Calculated properties

At the GGA-PBEsol level, a neutral Cu-on-Ag antisite in NiAgCu2 in I4/mmm (32-atom cell, from the pure elements) shows a formation energy E$_f$ of -0.32 eV.

At the r2SCAN+SOC level, neutral interstitial Sn in LaSnBi$_2$ in No. 123 (32-atom cell, chemical potentials of the pure elements) (remark: doubtful: the cell, or its vacuum, may be too small for this result) shows a formation energy E$_f$ of 1.76 eV.

At the r²SCAN level, a neutral O vacancy (site 1 of 2) in Ba2CaRuO6 in I4/m (30-atom cell, from the pure elements) (remark: not the ground state; doubtful: it includes the strain energy of another functional's geometry) shows a formation energy E$_f$ of 2.78 eV.

According to HSE, a neutral Pd-on-Te antisite (5-fold site) in LaPd6Te2 in Cm (36-atom cell, from the pure elements) (remark: doubtful: it includes the strain energy of another functional's geometry) has a formation energy E$_f$ of 2.48 eV.

According to MACE-MPA-0 (machine-learned potential), a neutral Pb vacancy (site 2 of 3) in MgPb3Se2Te2 in R3m (32-atom cell, from the pure elements) has a formation energy E$_f$ of 1.15 eV.

At the GGA-PBEsol level, a neutral In-site vacancy (next to 1 N) in In$_5$NAs$_4$ in No. 82 (30-atom cell, chemical potentials of the pure elements) shows a formation energy E$_f$ of 3.29 eV.

According to LDA, a neutral Cl-site vacancy (site 2 of 3) in TlMo$_2$O$_2$Cl$_7$ in No. 59 (24-atom cell, chemical potentials of the pure elements) (remark: doubtful: it includes the strain energy of another functional's geometry) has a formation energy E$_f$ of 2.34 eV.

According to HSE, a neutral O vacancy (site 1 of 2) in Rb2Zn3O4 in C2/c (36-atom cell, from the pure elements) (remark: doubtful: it includes the strain energy of another functional's geometry) has a formation energy E$_f$ of 4.14 eV.

At the GGA-PBEsol level, neutral interstitial H in Ag$_2$CuSnTe$_4$ in No. 121 (32-atom cell, chemical potentials of the pure elements) shows a formation energy E$_f$ of 0.46 eV.

At the GGA-PBEsol level, a neutral B-site vacancy in K$_2$B$_2$Se$_7$ in No. 2 (44-atom cell, chemical potentials of the pure elements) shows a formation energy E$_f$ of 1.81 eV.

At the GGA-PBEsol level, a neutral Ag-on-Au antisite defect (next to 8 Au and 4 Cu) in Au$_5$Ag$_2$Cu in No. 12 (32-atom cell, chemical potentials of the pure elements) shows a formation energy E$_f$ of -0.02 eV.

At the GGA-PBEsol level, a neutral Au-on-Cu antisite defect in RhAuCuZn in No. 216 (32-atom cell, chemical potentials of the pure elements) shows a formation energy E$_f$ of 0.64 eV.